Simulation summary

| formula | symmetry | functional | volume per atom [A^3/atom] |
|---|---|---|---|
| KTe3 | C2/m | r²SCAN+rVV10 | 40.7 |
| Mg4AgAu2Bi | P4/mmm | r2SCAN | 19.9 |